crystal  space group  case  functional  result
MgTi3V2Si2O16  C2/m  interstitial H  the study of a defect (r²SCAN, against HSE06's band edges, with one trapped carrier's self-interaction removed)  defect formation enthalpy at mid-gap E_F under the growth conditions most favourable to the defect -0.40 eV
CuBe2AlTe4  I-4  interstitial H  the study of a defect (r²SCAN+rVV10, against HSE06's band edges)  defect formation enthalpy at mid-gap E_F under the growth conditions most favourable to the defect 1.49 eV
CdZnTe2 (cadmium zinc telluride)  #122  H in an interstitial position  the study of a defect (r²SCAN, against HSE06's band edges)  defect formation enthalpy at mid-gap E_F under the growth conditions most favourable to the defect 2.00 eV
HfB2O5  #14  Li in an interstitial position  the study of a defect (r²SCAN, against HSE06's band edges, with one trapped carrier's self-interaction removed)  defect formation enthalpy at mid-gap E_F under the growth conditions most favourable to the defect -0.84 eV; ΔE_f of the interstitial (E_F at mid-gap, μ of the pure element) -2.71 eV
Tm2O2Te  I4/mmm  interstitial H  the study of a defect (r²SCAN, against HSE06's band edges)  defect formation enthalpy at mid-gap E_F under the growth conditions most favourable to the defect 1.23 eV; E_f(H_i⁺, E_F = E_VBM) 1.30 eV
AuI (gold iodide)  #154  H in an interstitial position  the study of a defect (r²SCAN+rVV10, against HSE06's band edges, with one trapped carrier's self-interaction removed)  defect formation enthalpy at mid-gap E_F under the growth conditions most favourable to the defect 1.59 eV
LiAgSiS3  #20  P incorporated on the S sublattice  the study of a defect (r²SCAN, against HSE06's band edges, with one trapped carrier's self-interaction removed)  defect formation enthalpy at mid-gap E_F under the growth conditions most favourable to the defect 1.33 eV
chalcopyrite InGaSb2  -  H in an interstitial position  the study of a defect (r²SCAN, against HSE06's band edges)  defect formation enthalpy at mid-gap E_F under the growth conditions most favourable to the defect 1.76 eV
ZnBeS2 (zinc beryllium sulfide)  #122  P incorporated on the S sublattice  the study of a defect (r²SCAN, against HSE06's band edges, with one trapped carrier's self-interaction removed)  defect formation enthalpy at mid-gap E_F under the growth conditions most favourable to the defect 0.77 eV
W2Se3S  Pnma  interstitial H  the study of a defect (r²SCAN+rVV10, against HSE06's band edges)  defect formation enthalpy at mid-gap E_F under the growth conditions most favourable to the defect 1.77 eV
BeAl2O4 (beryllium aluminum oxide)  #227  N incorporated on the O sublattice  the study of a defect (r²SCAN, against HSE06's band edges)  defect formation enthalpy at mid-gap E_F under the growth conditions most favourable to the defect 1.40 eV
Li2NdCuOSeS  #59  N incorporated on the O sublattice  the study of a defect (r²SCAN+rVV10, against HSE06's band edges)  defect formation enthalpy at mid-gap E_F under the growth conditions most favourable to the defect 2.21 eV
orthorhombic CaSnO3  -  Na incorporated on the Ca sublattice  the study of a defect (r²SCAN, against HSE06's band edges, with one trapped carrier's self-interaction removed)  defect formation enthalpy at mid-gap E_F under the growth conditions most favourable to the defect 0.85 eV
Li2ZnGaAlS5  #4  P incorporated on the S sublattice  the study of a defect (r²SCAN+rVV10, against HSE06's band edges)  defect formation enthalpy at mid-gap E_F under the growth conditions most favourable to the defect 1.15 eV
Ga4Al5Sb9  P3m1  interstitial H  the study of a defect (r²SCAN+rVV10, against HSE06's band edges)  defect formation enthalpy at mid-gap E_F under the growth conditions most favourable to the defect 1.67 eV
H-type La2Si2O7  -  F incorporated on the O sublattice  the study of a defect (r²SCAN, against HSE06's band edges)  defect formation enthalpy at mid-gap E_F under the growth conditions most favourable to the defect -0.17 eV